| Crystal | Case | Method | Remark | Result |
|---|---|---|---|---|
| gaseous Mo(C6H6) | name: (benzene)molybdenum | ωB97M-V//ωB97X-D3(BJ) | - | Mo 4d share of the orbital emptied by vertical ionization 92 %; root-mean-square radius of the orbital emptied by vertical ionization 1.4 Å |
| a-InGaZnO (In:Ga:Zn = 1:3:2) | Zn atom (neighbours O at 1.87, 1.91 and 2.07 Å; nearest metal In at 2.93 Å; 2.19 Å from the defect) at an O vacancy (charge +1; the missing O was bonded to 2 In, 1 Ga and 1 Zn; nearest metals In at 2.1 Å, Zn at 2.2 Å, In at 2.4 Å, Ga at 3.0 Å and Zn at 3.1 Å) | LAK on r2SCAN geometries | a learned potential made the glass; this form is never the stable one in HSE06 | net s spin on the atom (in its PAW sphere) 0.040 electrons; net p spin on the atom (in its PAW sphere) 0.040 electrons; net d spin on the atom (in its PAW sphere) 0.008 electrons |
| α-cristobalite SiO2(101) with 4.9 F per nm², after adsorbing 2.5 HF per nm² | removal of one surface atom as H2O(g), 1.63 nm² cell | rev-vdW-DF2//r2SCAN+rVV10 | not checked against measurements; a rebuilt layer, which a real surface needn't reach; an upper bound | removal energy (at the easiest site found, with any ligands taken from the surface) 3.99 eV |
| Si0.5Ge0.5(100)-(2×1), with one Cl on each dimer atom | etch step (*Si)SiCl3 + Cl(g) → *Si• + SiCl4(g) (Cl• breaking the last Si-Si back bond; once the site has reacted with 2 Cl2), 1.22 nm² cell | transition-state theory on rev-vdW-DF2//r2SCAN+rVV10 | r2SCAN+rVV10 missed its lab check on barriers; includes the strain of a crowded layer; one random arrangement of the alloy; semilocal DFT tends to lower or remove radicals' barriers | log10 of the rate constant of crossing the barrier in s⁻¹ (from the adsorbed state, 25 °C) 5.7; log10 of the rate constant of crossing the barrier in s⁻¹ (from the adsorbed state, 250 °C) 8.5; log10 of the rate constant of crossing the barrier in s⁻¹ (from the adsorbed state, 600 °C) 10.0 |
| the reaction SiH2Cl2* → SiHCl2* + H* on Si-terminated C54-TiSi2(111) precovered with 8.8 Br per nm² | 1.36 nm² cell | harmonic transition-state theory on r2SCAN+rVV10//rev-vdW-DF2 | the same calculation in rev-vdW-DF2 missed its lab check on clean surfaces' barriers; the surface itself rearranges; the layer rearranges into a lower form than its reference; the layer has a lower arrangement that the search missed; counts from the reactant's rearranged layer; the top may be too high, as its layer is in a higher form than the reactant's; the search may have missed a lower arrangement of the layer; may include a further rebuilding of the surface; the layer is metastable | log10 of the forward rate constant in s⁻¹ (200 °C) -9.7; log10 of the forward rate constant in s⁻¹ (300 °C) -5.9; log10 of the forward rate constant in s⁻¹ (400 °C) -3.3 |
| substrate-free alpha-Ga2O3 film (R-3c corundum) with (01-12) orientation and 8 layers of cations | Miller indices referred to a 5.0 × 5.0 × 13.4 Å cell, 1 H2O adsorbed per 27 Å² surface cell on each side | one-shot HSE06 on r2SCAN+rVV10 orbitals and geometries | not checked against measurements | energy relative to the bulk β (C2/m) phase and free H2O at 0 K 203.2 meV per cation; energy of the crystal that it was cut from relative to the bulk β (C2/m) phase 72.4 meV per cation |
| gas-phase SiFBr2 fragmenting into SiFBr and atomic bromine | - | PBE0-D3(BJ)//ωB97X-D3(BJ) | not checked against measurements | bond dissociation energy at 0 K 2.27 eV |
| the aqueous cleavage of the Sn-O bond of Sn(CH3)(OH)2-OSn(OH)2CH3 (a cluster model of a tin-oxo resist) by HF2⁻ with NH4⁺ | 3 further explicit waters, etchant at 1 mol/L, its parts already together, a path on which the metal first binds the new group | ωB97M-V/C-PCM//B3LYP-D4 | this method missed its lab check; includes the metal's uptake of water; the metal may hold too few waters; forms with a further bridge, which can be much lower, were left out | Gibbs energy of the third intermediate relative to the separated reactants (with the bond whole and a new group other than water on the metal, 25 °C) -60.6 kJ/mol; Gibbs energy of the fourth transition state relative to the separated reactants (Sn-O breaks, 25 °C) -28.9 kJ/mol; Gibbs energy of the product complex relative to the separated reactants (25 °C) -43.9 kJ/mol |
| the gas-phase dissociative ionization e⁻ + ReI5 → ReI4⁺ + I + 2 e⁻ | - | B2GP-PLYP-D3(BJ)//ωB97X-D3(BJ) | not checked against measurements | thermochemical threshold energy at 0 K 8.87 eV |
| freestanding (011)-oriented Hf0.5Zr0.5O2 thin film 8 cation layers thick, cut from the ferroelectric orthorhombic Pca2_1 phase | P ∥ c, alternating Hf/Zr planes, 1×2 cell, 3 adsorbed F⁻ (+ face) and 3 O → F (− face) per 75 Å² | PBEsol on r2SCAN+rVV10 geometries | not checked against measurements; includes the effect of the field from its faces' net charge; rough, as the bare film leaves this phase | energy change from the bare film (per pair of charges put on the faces, taking up HF and giving off H2O, negative if favorable) -1.860 eV |
| clean Ru(0001) | reaction Ru(tmm)(CO)3 → C7H5O3Ru* + H* (by C-H scission; Ru(tmm)(CO)3 = tricarbonyl(trimethylenemethane)ruthenium) at a full inhibitor layer of thiophene (bound by thiophene → C4H4S*; 2.5 per nm²), less one molecule per cell,, 1.57 nm² surface unit cell, gas-phase pressure of 10 Pa | transition-state theory on rev-vdW-DF2//r2SCAN+rVV10 | not checked against measurements; from a constrained structure, not a true saddle; the rate leaves out the wait in a deeper state, so may be far too fast; the top may be a constrained point on the way into the layer; with estimated vibrations | log10 of the net rate per site in s⁻¹, ignoring competing reactions (150 °C) 2.6; log10 of the net rate per site in s⁻¹, ignoring competing reactions (250 °C) 1.9; log10 of the net rate per site in s⁻¹, ignoring competing reactions (350 °C) 1.5 |
| interstitial S inside the layer of free-standing monolayer TiS3 | - | r2SCAN+rVV10 | the same atoms are lower as another defect; not checked against measurements | formation energy when neutral (from α-S) 2.43 eV; formation energy when neutral (Ti-rich) 3.92 eV; formation energy when neutral (S-rich) 2.43 eV |
| Si(111) capped by a monolayer of H, one on each topmost Si | etch step (*Si)GeF3 + HF(g) + H2O(g) → *SiH + GeF4(g) + H2O(g) (HF breaking the last Ge-Si back bond, with H2O as the proton's relay), 1.15 nm² supercell | r2SCAN+rVV10 | - | length of the new Si-H bond in the product 1.50 Å |
| the reaction Pt(CH3)3(Cp)* → Pt(cyclo[CCHCHCHCH])(CH3)3* + H* on Si-terminated PtSi(011) (axes b < a < c) | - | harmonic transition-state theory on RPBE//rev-vdW-DF2 | - | log10 of the backward rate constant in s⁻¹ (300 °C, per site at unit coverages) -2.9; log10 of the reaction probability per collision from the gas (300 °C) -14.3 |
| gaseous RhCp(C2H4) | name: (cyclopentadienyl)(ethylene)rhodium | binary-encounter-Bethe (BEB) theory on Hartree-Fock orbitals with an ωB97M-V threshold | not checked against measurements; Hartree-Fock's electronic state may differ from DFT's | peak total electron-impact ionization cross section 21.9 Å²; electron energy at the peak of the ionization cross section 75 eV |
| amorphous gallium zinc oxide with an atomic Ga:Zn ratio of 5:1 | O atom (bonded to 2 Ga and 1 Zn at 1.84 to 2.11 Å), no defects, quench #2 | LAK on r2SCAN geometries | such values missed their lab check; a learned potential made the glass | quadrupole coupling C_Q of ¹⁷O 4.75 MHz |
| gas-phase reaction Al(CH3)2F → Al(CH3)F + CH3 | - | r2SCAN+rVV10//PBE0-D3(BJ) | not checked against measurements | reaction enthalpy at 298 K 322.5 kJ/mol |
| amorphous InGaZnO4 of low density (5.53 g/cm³) | O atom (bonded to 2 Ga and 1 Zn; 2.88 Å from the defect) at an O vacancy holding two H (charge 0; as two H on metals; the missing O was bonded to 1 In and 2 Ga; nearest metals Ga at 1.6 Å, In at 2.2 Å, Ga at 2.5 Å, Zn at 2.9 Å and Ga at 3.6 Å) | DFT-r2SCAN | such values missed their lab check; a learned potential made the glass | quadrupole coupling C_Q of ¹⁷O 4.82 MHz; field-gradient asymmetry η 0.10 |
| amorphous In-Ga-Zn oxide (In:Ga:Zn = 2:1:1) | O atom (bonded to 1 In, 1 Ga and 2 Zn; 2.73 Å from the defect) at an O vacancy holding one H (charge -1; as H on metal; the missing O was bonded to 3 In and 1 Zn; nearest metals In at 2.0 Å, In at 2.1 Å, Zn at 2.3 Å, In at 2.5 Å and Zn at 3.3 Å) | HSE06 on r2SCAN geometries | such values missed their lab check; a learned potential made the glass; it may ionize in a larger cell; metals trap two of the electrons, and in HSE06 such forms are almost never as stable as charge +1; includes a lasting rearrangement of the glass | quadrupole coupling C_Q of ¹⁷O 3.06 MHz |
| amorphous gallium zinc oxide with an atomic Ga:Zn ratio of 1:5 | Zn atom (bonded to 4 O; 3.71 Å from the defect) at an O vacancy (charge 0; the missing O was bonded to 4 Zn; nearest metals Zn at 1.6 Å, Zn at 1.7 Å, Zn at 1.7 Å, Zn at 1.9 Å and Zn at 3.7 Å) | DFT-r2SCAN | not checked against measurements; a learned potential made the glass; with the core hole its sign may differ | initial-state Zn 1s binding-energy shift (relative to its element's mean in the defect-free film) -0.12 eV; initial-state Zn 1s binding-energy shift (relative to the same atom without the defect) -0.03 eV |
| 4H-silicon carbide | C–C complex (C_{i}–C_{i}), 4H polytype, 0 charge state, C site with 4 Si neighbors at 1.88–1.90 Å | DFT-r2SCAN | such values missed their lab check; the frozen core may make Si's shifts 10 to 20% too large | initial-state Si 2p binding-energy shift from the perfect crystal (one atom 1.8 Å from the defect's centre) -0.91 eV; initial-state Si 2p binding-energy shift from the perfect crystal (one atom 2.2 Å from the defect's centre) -0.55 eV; initial-state Si 2p binding-energy shift from the perfect crystal (mean over 2 atoms 2.6 Å from the defect's centre) -0.12 eV; initial-state Si 2p binding-energy shift from the perfect crystal (mean over 2 atoms 3.1 Å from the defect's centre) -0.23 eV; initial-state Si 2p binding-energy shift from the perfect crystal (one atom 3.5 Å from the defect's centre) -0.05 eV |
| reactant complex of the gas-phase abstraction Cu(dmap)2 + H → Cu(CH3N(CH3)CHCH(CH3)O)(dmap) + H2 | singlet; dmap: 1-dimethylamino-2-propoxide | PBE0-D3(BJ)//ωB97X-D3(BJ) | not checked against measurements | enthalpy at 298 K relative to the separated reactants -61.7 kJ/mol |
| bare Si(001)-(2×1) surface, biaxial strain +3.0% | reaction Sb (second layer) + Si (top layer) → Sb (top layer) + Si (second layer) (direct exchange between the top two layers; the two bonded atoms swap places directly, with no adatom or vacancy to help), 2.51 nm² supercell | HSE06-D3(BJ)//r2SCAN+rVV10 | not checked against measurements; a bare dimer is flat rather than buckled in some state; its electronic state is in doubt; on this stretched face a flat dimer may be lower | activation barrier 0.95 eV; reverse barrier 1.85 eV |
| silicon atom in place of scandium at the Σ5 [001](310) symmetric tilt grain boundary in L12 Al3Sc | 1 solute atom per 1.06 nm² | DFT-r2SCAN | not checked against measurements | segregation energy from a substitutional site in bulk Al3Sc (negative if bound) (most stable site) -1.41 eV |